## thermal ABC-type ALD of NiAl (A = NiCl2, B = Al(CH3)3, C = H2) on Al-terminated NiAl(100), doses: 10 Pa for 2 s then 100 Pa for 10 s then 100 Pa for 10 s, with 5 s purges
a mean-field microkinetic model on rev-vdW-DF2 (worse than guessing on published processes) results
remark: this model missed its lab check; growth may be false or begin too cold, as the functionals may put it too far downhill; growth from the precursor alone may be false; saturation is unsure, as dense layers rebuild the surface; no growth of NiAl, with solid C favoured; not yet steady; growth may be false, as a reactant would probably just condense; a gap in growth may be false, as a full layer can jam in the model
net Al growth per cycle (100 °C): 0.00 atoms/nm²
net Ni growth per cycle (100 °C): 0.053 atoms/nm²